Computed values

Task: estimate the HSE06 result for ordinary In–O bond in the vicinity of the interface of amorphous Al2O3 on amorphous InGaZnO4 (2.0 Å into the amorphous InGaZnO4 from interface 1, total charge 0, reaction: In-O + H2O → In-OH + H-O) (remark: one path at one site in one model; the bonds that change differ from those named; not checked against measurements).
Answer: energy of the initial state relative to the neutral site alone and H2O in the gas 0.12 eV, energy of the transition state relative to the neutral site alone and H2O in the gas 0.41 eV and energy of the final state relative to the neutral site alone and H2O in the gas -0.04 eV

Task: estimate the ωB97M-V/C-PCM//B3LYP-D4 result for the aqueous oxidation of the Si-Ge bond of Si(OSiH3)2(GeH3)-GeH3 (a cluster model of SiGe under its native oxide) by H2O2 (3 further explicit waters, etchant at 1 mol/L, multistep oxidation) (remark: this method missed its lab check).
Answer: Gibbs energy of the reactant complex relative to the separated reactants (25 °C) 42.2 kJ/mol, Gibbs energy of the intermediate relative to the separated reactants (adduct, 25 °C) 79.9 kJ/mol, Gibbs energy of the second transition state relative to the separated reactants (Ge-O forms, Si-Ge breaks, O-O breaks and 2 H transfers, 25 °C) 111.3 kJ/mol and Gibbs energy of the product complex relative to the separated reactants (25 °C) -436.3 kJ/mol

Task: estimate the RPBE-D3(0) on r2SCAN+rVV10 geometries result for one H2S molecule on free-standing graphene with a six-atom hole (one ring) whose 6 rim atoms each carry one H (remark: r2SCAN+rVV10 missed its lab check on the few such cases measured; partly strain, at r2SCAN+rVV10's lattice constant).
Answer: energy relative to the free gas (at the transition state for passing through) 2.59 eV and barrier to pass through the sheet from its physisorption well 2.90 eV

Q: What does r2SCAN-D4//PBE0-D3(BJ) give for the gas-phase reaction [La(SiH3)3]2 → 2 La(SiH3)3 (remark: not checked against measurements; a species has a lower, rearranged form)?
A: The dissociation enthalpy at 298 K is 359.3 kJ/mol.

Q: What does ωB97X-D3(BJ) give for the gas-phase reaction Ru(C2H5)Cp(CO) + Si(OH)2(OSiH3)2 → RuH(OSi(OH)(OSiH3)2)(C2H5)Cp(CO) (second reactant: a molecular model of a geminal silanol; surface modeled: silica)?
A: The activation entropy at 298 K and 1 bar (from separated reactants, singlet path) is -209.9 J/(mol K) and the zero-point contribution to the activation enthalpy (from separated reactants, singlet path) is -2.2 kJ/mol.

Task: estimate the scalar-relativistic MP2 result for an isolated pair of neutral Li and Br atoms (lowest electronic state found, classical scattering by the repulsive part of the potential, by centre-of-mass energy) (remark: not checked against measurements).
Answer: momentum-transfer cross section (at 100 eV) 1.87 Å², momentum-transfer cross section (at 300 eV) 0.938 Å² and momentum-transfer cross section (at 1000 eV) 0.376 Å²

Task: estimate the PBEsol at r2SCAN's lattice result for the N_O–C_O complex in c-indium oxide (C1 geometry, q = +3).
Answer: bond length C-N (at the defect) 1.300 Å

Task: estimate the RPBE//r2SCAN+rVV10 result for α-cristobalite SiO2(101) (4.9 single silanols nm⁻²) following replacement of 0.6 OH nm⁻² by Cl (surface unit cell of 1.63 nm²).
Answer: shift of the vacuum level from the unmodified surface (against the potential deep in the slab) 0.08 eV

Q: What does PBEsol ΔSCF on r2SCAN+rVV10 geometries give for a C atom (bonded to 3 H and C) of intact adsorbed MeCHO on bare, unpassivated (100) TiN (coverage 0.86 × 10¹⁴ cm⁻²) (remark: not checked against measurements; the hole is probably overscreened in this small cell)?
A: The core-level C 1s binding-energy shift (relative to C bonded to 3 H and C in gaseous MeCHO, after adding the adsorbate-free surface's work function) is -3.69 eV.

Task: estimate the HSE06 ΔSCF on r2SCAN+rVV10 geometries result for a Hf atom (bonded to 4 N, and to 2 O of the surface) of intact adsorbed Hf(NEtMe)4 on bare m-ZrO2(-111) surface (coverage 0.75 × 10¹⁴ cm⁻²) (remark: not checked against measurements; less sure for a transition metal in a compound).
Answer: core-level Hf 4f7/2 binding-energy shift (relative to Hf bonded to 4 N in gaseous Hf(NEtMe)4) 0.33 eV

Task: estimate the B3LYP-D4/C-PCM result for the first intermediate in the aqueous cleavage of the Si-Si bond of Si(SiH3)2(OH)-SiH3 (a cluster model of silicon) by water (helped by ethylenediamine) (3 further explicit waters, etchant at 1 mol/L, associative path; at this point: adduct).
Answer: Si-Si distance (bond to the leaving group) 2.357 Å

Task: estimate the RPBE//r2SCAN+rVV10 result for initially bare amorphous InGaZnO4, after replacing 7.7 O per nm² by 2 Cl each (1.16 nm² cell) (remark: a rebuilt layer, which a real surface needn't reach; one patch of a glass that a learned potential made).
Answer: shift of the vacuum level from the unmodified surface (against the potential deep in the slab) 1.49 eV

Q: What does optB88-vdW//rev-vdW-DF2 give for CH3C(CH)CH2(a) → CH3C(C)CH2(a) + H(a) on the Al-terminated (100) face of RuAl (remark: not checked against measurements)?
A: The reaction energy (each species adsorbed separately) is 0.49 eV.

Task: estimate the r2SCAN+rVV10 result for the etch step (*Si)2(*SiH)GeH + F2(g) → (*Si)2GeHF + *SiHF (F2 breaking the Ge-Si dimer bond; Ge in place of the reacting Si atom) on mono-H-terminated Si(100)-(2×1) (one H bonded to each dimer atom) (surface unit cell of 1.18 nm²).
Answer: length of the new Ge-F bond in the product 1.77 Å and length of the new Si-F bond in the product 1.60 Å

Task: estimate the LAK + Landauer transport result for C at an interstitial position in the asymmetric Σ33 interface between (-2 -13 5)- and (-3 -3 2)-faced bcc Mo grains, 33.6° misorientation (position 3 in the MLIP stability order of 76 sites (most stable = 1), coverage of 0.72 solute atoms per nm²) (remark: the same calculation in r2SCAN missed its lab check on pure metals' clean boundaries).
Answer: specific resistance added to the clean boundary's 0.047 fΩ m², specific resistance 0.933 fΩ m², mean electron reflection probability (incident from the (-2 -13 5) grain) 52.5 %, mean electron reflection probability (incident from the (-3 -3 2) grain) 52.0 % and Landauer conductance per area 0.5600 ×10¹⁵ S/m²

Task: estimate the HSE06 on r2SCAN+rVV10 geometries result for monoclinic (P21/c) Hf0.5Zr0.5O2 with Gd on 18.8% of the cation sites and compensating vacancies on 4.69% of the O sites (stress-free, one quasi-random Hf13Zr13Gd6O61 cell) (remark: not checked against measurements; 4f levels left out).
Answer: theoretical band gap (counting any defect levels) 5.27 eV

Task: estimate the rev-vdW-DF2 result for CH3C(CH)NCCH3 on Si-terminated CoSi2(111).
Answer: net Bader charge on the adsorbate -1.90 e, work function change on adsorption (one adsorbate per 1.12 nm²) -0.84 eV and highest harmonic wavenumber of the adsorbate 3046 cm-1

Task: estimate the r2SCAN+rVV10//rev-vdW-DF2 result for the reaction Al(EtCp)Cl2* → AlCl2* + (EtCp)* on Al/Ir-terminated IrAl(110) (remark: the same calculation in rev-vdW-DF2 missed its lab check).
Answer: activation barrier from the adsorbed reactant 0.77 eV and energy of the transition state relative to the gas-phase reactant -2.85 eV

Task: estimate the r2SCAN+rVV10 result for atomic F adsorbed on GaN(0001), with three Cl for every four top Ga atoms (coverage 0.95 per nm²) (remark: not checked against measurements; the slab has an unscreened polarization field; at best metastable, as a reacted form is lower in r2SCAN+rVV10).
Answer: adsorption energy (negative if bound) -2.53 eV and adsorption energy (against half a free F2 molecule) -1.67 eV

Q: What does LDA give for monoclinic (P21/c) ZrO2 with Si on 12.5% of the cation sites, with the dopants filling adjacent cation planes in turn, normal to the polar phase's a axis (stress-free, Zr28Si4O64 cell) (remark: not checked against measurements)?
A: The mean optical permittivity is 5.11.

Q: What does r2SCAN+rVV10 give for the reaction O-H* + Hf(NMe2)4 → O-Hf(NMe2)3* + HNMe2 (Hf(NMe2)4 = tetrakis(dimethylamido)hafnium) at a full inhibitor layer of (dimethylamino)trimethylsilane (bound by SiMe3(NMe2) + H* → SiC3H9* + C2H7N; 2.0 per nm²) on β-Si3N4(0001) with 6.0 OH and 6.0 NH per nm² (1.50 nm² cell) (remark: not checked against measurements; the slab has a lower form)?
A: The reaction energy (from the separated reactants to the adsorbed products) is 0.03 eV and the reaction energy (from the separated reactants to the separated products) is -0.09 eV.

Task: estimate the HSE06 result for wurtzite GaN with Sc on 33.3% of the cation sites, with the dopants confined to every second basal plane (stress-free, Ga32Sc16N48 cell) (remark: the same calculation in r2SCAN+rVV10 missed its lab check).
Answer: optical permittivity perpendicular to c 5.46 and optical permittivity along c 5.43

Task: estimate the DD-RSH-CAM result for interstitial N in tetragonal BaTiO3 [P4mm] (remark: the perfect host is probably unstable at 0 K).
Answer: distance from the N atom to its nearest neighbour, O (charge +3) 1.23 Å, distance from the N atom to its nearest neighbour, O (charge +2) 1.33 Å, distance from the N atom to its nearest neighbour, O (charge 0) 1.29 Å and distance from the N atom to its nearest neighbour, O (charge -1) 1.39 Å

Q: What does HSE06 give for interstitial H near the interface of nitrided SiO2 on 4H-SiC(11-20) (5.3 Å into the 4H-SiC from interface 2, bonded to 1 C + 1 Si at charge +1, bonded to 4 Si at charge -1) (remark: one site in one model; a metastable level; this method missed its lab check; includes rebonding)?
A: The vertical level above valence band of 4H-SiC (charge 0 to +1) is -0.20 eV, the relaxation energy after the vertical transition (charge 0 to +1) is 2.62 eV and the mass-weighted displacement ΔQ between the charge states (+1/0) is 1.8 amu^½ Å.

Task: estimate the PBE0-D3(BJ)//ωB97X-D3(BJ) result for an intermediate species in the vapor-phase ligand exchange of MoOCl3 with BH3 producing MoH(O)Cl2 and BH2Cl (doublet, with both the old and the new bonds) (remark: not checked against measurements).
Answer: enthalpy at 298 K relative to the separated reactants -112.5 kJ/mol

Q: What does B2GP-PLYP-D3(BJ)//ωB97X-D3(BJ) give for the gas-phase dissociative ionization e⁻ + GaMe2(NEtMe) → GaMe(NEtMe) + CH3⁺ + 2 e⁻ (remark: not checked against measurements)?
A: The thermochemical threshold energy at 0 K is 13.00 eV.

Task: estimate the r2SCAN-D4//ωB97X-D3(BJ) result for the gas-phase dissociation Sc(vinyl)Cl2 → ScCl2 + C2H3 (remark: not checked against measurements).
Answer: bond dissociation energy at 0 K 3.46 eV

Q: What does HSE06 give for an N vacancy near the interface of Si3N4 on the polar faces of Al0.25Ga0.75N (Si3N4/Al0.25Ga0.75N interface #2 (N-polar, (000-1)), 4.0 Å on the amorphous Si3N4 side, bonded to 3 Si) (remark: one site in one model; one charge is only metastable; this method missed its lab check)?
A: The transition level above valence band of Al0.25Ga0.75N (+1/0) is 3.93 eV, the transition level below conduction band of Al0.25Ga0.75N (+1/0) is -0.20 eV, the transition level above valence band of amorphous Si3N4 (+1/0) is 3.28 eV and the transition level below conduction band of amorphous Si3N4 (+1/0) is 1.17 eV.

Task: estimate the LAK ΔSCF on r2SCAN geometries result for an O atom (bonded to 1 Si at 1.73 Å and 3 Hf at 2.26 to 2.27 Å; bonded to the added Si; 4.4 Å into the monoclinic HfO2(010) from the electrode's outer plane) at Si on Hf's site (3.4 Å into the monoclinic HfO2(010) from the electrode's outer plane) in a stack of TiN(001)/m-HfO2(010)/TiN(001) (+7.5 O/nm²) (remark: atoms' shifts narrowly missed their lab check; one small model of the interface; the shift's zero is unsure by a few tenths of an eV).
Answer: core-level O 1s binding-energy shift (relative to the mean line 3 to 5.5 Å from the metal in the monoclinic HfO2(010) without the defect) 1.12 eV

Task: estimate the RPBE//rev-vdW-DF2 result for adsorbed CH3O on the Ni-terminated (100) surface of δ-Ni2Si (axis setting b < a < c) (1.05 nm² surface supercell) (remark: not checked against measurements; the surface itself rearranges).
Answer: mean formation energy per adsorbate (8.6 per nm², against CH4(g), H2O(g) and H2(g)) 1.56 eV and mean formation energy per adsorbate (9.6 per nm², against CH4(g), H2O(g) and H2(g)) 1.66 eV

Q: What does ωB97X-D3(BJ) give for gaseous ScCl3(PH3)⁻ (doublet, anion of: trichloro(phosphine)scandium)?
A: The shortest Sc-Cl distance (center to ligand) is 2.410 Å, the longest Sc-Cl distance (center to ligand) is 2.439 Å, the Sc-P distance is 2.675 Å, the smallest Cl-Sc-Cl angle is 113 degrees, the largest Cl-Sc-Cl angle is 127 degrees and the smallest Cl-Sc-P angle is 81 degrees.

Task: estimate the r2SCAN + transition-state theory with r2SCAN vibrations result for interstitial Lu in LuSi [Cmcm] (remark: this method missed its lab check on diffusion in compounds; its lowest form is Lu on Si's site plus Si interstitial).
Answer: log10 of the defect's own diffusion coefficient in cm²/s at 300 °C (along c) -13.7